Computed values

Calculations on the reaction Ru(EtCp)2 → C14H17Ru* + H* (by C-H scission; Ru(EtCp)2 = bis(ethylcyclopentadienyl)ruthenium) at a full inhibitor layer of isopropanol (bound by iPrOH → C3H7O* + ½ H2; 3.4 per nm²) on bare Cu(111) surface (surface cell area 1.48 nm²) with r2SCAN+rVV10 (remark: not checked against measurements; the inhibitors move aside, over an unknown barrier) yield a transition-state energy (relative to the separated reactants) of 1.34 eV, an activation barrier (from the adsorbed state) of 1.96 eV, a shift of the transition-state energy by the inhibitor (inhibited less uninhibited surface, each at its best site) of 1.38 eV and a reaction energy (from the separated reactants to the adsorbed products) of 0.63 eV.
With optB88-vdW//r2SCAN+rVV10, we obtain for the reaction O-[C3H9Si]* + TiBr4 → O-TiBr3* + [C3H9Si]Br at a full inhibitor layer of (dimethylamino)trimethylsilane (bound by SiMe3(NMe2) + H* → SiC3H9* + C2H7N; 2.8 per nm²), less one molecule per cell, on amorphous SiO2 film surface with an areal OH density of 4.1/nm² (surface cell area 1.45 nm²) (remark: not checked against measurements; one patch of a glass that a learned potential made; the slab has a lower form) a transition-state energy (relative to the separated reactants) of 1.42 eV, an activation barrier (from the adsorbed state) of 2.11 eV, a reaction energy (from the separated reactants to the adsorbed products) of 0.06 eV and a reaction energy (from the separated reactants to the separated products) of 0.28 eV.
With rev-vdW-DF2//r2SCAN+rVV10, we obtain for the reaction MoO2(acac)2 → C10H13MoO6* + H* (by C-H scission; MoO2(acac)2 = bis(acetylacetonato)dioxomolybdenum) at a full inhibitor layer of butanethiol (bound by BuSH → C4H9S* + ½ H2; 6.1 per nm²) on bare W(110) surface (surface cell area 1.48 nm²) (remark: not checked against measurements; from a constrained structure, not a true saddle) a transition-state energy (relative to the separated reactants) of 6.00 eV, an activation barrier (from the adsorbed state) of 6.60 eV and a shift of the transition-state energy by the inhibitor (inhibited less uninhibited surface, each at its best site) of 11.42 eV.
With optB88-vdW//r2SCAN+rVV10, we obtain for the reaction O-H* + RuCp2 → O-Ru(C5H5)* + CpH (RuCp2 = bis(cyclopentadienyl)ruthenium) on hydroxylated rutile SnO2(110), with 4.7 terminal OH and 4.7 bridging OH per nm² (1.29 nm² cell) (remark: r2SCAN+rVV10 missed its lab check on barriers; other bonds change too; sensitive to the slab's thickness) a transition-state energy (relative to the separated reactants) of 0.78 eV.
Calculations on the reaction Hf(NMe2)4 → HfC8H24N4(H)* (in which the surface's O-H bond parts, with what it took from the surface in brackets; Hf(NMe2)4 = tetrakis(dimethylamido)hafnium) at a full inhibitor layer of 1,2-ethanedithiol (bound by ethanedithiol + OH* → C2H5S2* + H2O; 3.3 per nm²) on amorphous HfO2 film surface with an areal OH density of 6.7/nm² (surface cell area 1.19 nm²) with rev-vdW-DF2//r2SCAN+rVV10 (remark: not checked against measurements; one patch of a glass that a learned potential made) yield a transition-state energy (relative to the separated reactants) of -0.20 eV and an activation barrier (from the adsorbed state) of 0.49 eV.
With rev-vdW-DF2//r2SCAN+rVV10, we obtain for the reaction Ru(tmm)(CO)3 → Ru(tmm)(CO)2* + CO* (Ru(tmm)(CO)3 = tricarbonyl(trimethylenemethane)ruthenium) at a full inhibitor layer of 1-octanethiol (bound by OctSH → C8H17S* + ½ H2; 5.7 per nm²), less one molecule per cell, on bare Ru(0001) surface (surface cell area 1.57 nm²) (remark: not checked against measurements; the inhibitors move aside, over an unknown barrier; the reference layer relaxed to a lower form; the top may be a constrained point on the way into the layer) a transition-state energy (relative to the separated reactants) of 1.05 eV and a shift of the transition-state energy by the inhibitor (inhibited less uninhibited surface, each at its best site) of 4.39 eV.
Calculations on the reaction [C3H7O]* + MoO2Cl2 → Cl* + [C3H7O]MoO2Cl at a full inhibitor layer of isopropanol (bound by iPrOH → C3H7O* + ½ H2; 5.0 per nm²) on clean TiN(100) (surface cell area 1.78 nm²) with optB88-vdW//r2SCAN+rVV10 (remark: not checked against measurements; from a constrained structure, not a true saddle; the products lie above the transition state; the top may be a constrained point on the way into the layer) yield a transition-state energy (relative to the separated reactants) of 0.15 eV.
With r2SCAN+rVV10, we obtain for the reaction Ta(NtBu)(NMe2)3 → C10H26N4Ta* + H* (by C-H scission; Ta(NtBu)(NMe2)3 = (tert-butylimido)tris(dimethylamido)tantalum) at a full inhibitor layer of (dimethylamino)trimethylsilane (bound by SiMe3(NMe2) → SiC5H14N* + ½ H2; 2.0 per nm²) on bare Mo(110) surface (surface cell area 1.54 nm²) (remark: not checked against measurements) a transition-state energy (relative to the separated reactants) of 0.59 eV, an activation barrier (from the adsorbed state) of 1.26 eV and a shift of the transition-state energy by the inhibitor (inhibited less uninhibited surface, each at its best site) of 4.09 eV.